Simulation summary

Q: What does r2SCAN give for Ag3Al4Zn4 (space group P-1)?
A: The cell volume per atom is 16 Å³/atom.

Task: estimate the r2SCAN result for Au8BiCa3 (space group P3m1).
Answer: width of the energy range where the principal components of Re ε differ in sign 0.00 eV and average interband dielectric loss factor ε″ over the 800–2500 nm band 59

Q: What does r2SCAN give for F8Hg2KLi (space group P-1)?
A: The net magnetization is 0.0 Bohr magnetons per atom.

Q: What does r2SCAN+rVV10 give for C14H8Mn2N12W (space group P-1)?
A: The shortest N–H bond length is 1.01 Å, the shortest C–H bond length is 1.08 Å, the shortest C–N bond length is 1.16 Å, the shortest Mn–N bond length is 2.02 Å and the shortest W–C bond length is 2.12 Å.

Q: What does r2SCAN+rVV10 give for KTe3UZn (space group P21/m)?
A: The average Bader charge of K is 0.81 e, the average Bader charge of Zn is 0.54 e, the average Bader charge of U is 1.68 e and the average Bader charge of Te is -1.01 e.

Task: estimate the r2SCAN result for NiPdSn (space group P21/m).
Answer: interband imaginary permittivity ε″ at 0.5 eV 67, interband imaginary permittivity ε″ at 0.75 eV 48, interband imaginary permittivity ε″ at 1 eV 34, interband imaginary permittivity ε″ at 1.25 eV 32, interband imaginary permittivity ε″ at 1.5 eV 31 and interband imaginary permittivity ε″ at 2 eV 18

Q: What does r2SCAN+rVV10 give for Rb2Na2BaBi2 (space group R-3m)?
A: The energy above the ground-state hull is 24 meV atom⁻¹, the cohesive energy (E_coh) is 2.29 eV per atom, the D_calc is 4.72 g/cc and the heat of formation with spin-orbit effects included is -0.667 eV per atom.

Task: estimate the r2SCAN result for PdAuIn2 (space group P-3m1).
Answer: interband imaginary permittivity ε″ at 0.5 eV 43, interband imaginary permittivity ε″ at 0.75 eV 38, interband imaginary permittivity ε″ at 1 eV 26, interband imaginary permittivity ε″ at 1.25 eV 21, interband imaginary permittivity ε″ at 1.5 eV 15 and interband imaginary permittivity ε″ at 2 eV 9.1

Task: estimate the HSE06 result for YInS3 (space group P21/m).
Answer: computed band gap 3.0 eV

Task: estimate the r2SCAN result for Al3PdSc (space group Pnma).
Answer: interband imaginary permittivity ε″ at 3 eV 14 and interband imaginary permittivity ε″ at 5 eV 8.5

Q: What does r2SCAN give for AlAu2Mg2 (space group P4/mbm)?
A: The CIELAB lightness L* is 92, the a* (CIELAB colour) is 3, the color parameter b* is 0.00 and the CIELAB chroma C* is 3.

Task: estimate the r2SCAN result for RhTi2Te4 (space group C2/m).
Answer: largest spin magnetic moment in an atom-centered sphere 0.72 μ_B

Task: estimate the r2SCAN+rVV10 result for Cs6Au2Br3Cl (space group C2/m).
Answer: n(Cs 5p) per atom summed over filled states 6.0, Cs 5p-band center vs. VBM (occupied states) -7.29 eV, n(Au 5d) per atom summed over filled states 10, Au 5d-band center vs. VBM (occupied states) -1.09 eV, n(Br 4p) per atom summed over filled states 5.8 and Br 4p-band center vs. VBM (occupied states) -1.33 eV

Task: estimate the r2SCAN+U+rVV10 result for Cl5MnSc (space group C2/c).
Answer: mean Bader atomic volume of manganese 14.2 Å³, mean Bader atomic volume of scandium 9.6 Å³ and mean Bader atomic volume of chlorine 31.9 Å³

Task: estimate the r2SCAN result for AuEuIn (space group Pnma).
Answer: reflectivity (450 nm) 52 %, reflectivity (550 nm) 55 %, reflectivity (633 nm) 56 % and reflectivity (650 nm) 57 %

Q: What does r2SCAN give for Au2GeMg4 (space group R-3m)?
A: The CIELAB lightness L* is 88, the a* (CIELAB colour) is -2, the color parameter b* is -4 and the CIELAB chroma C* is 4.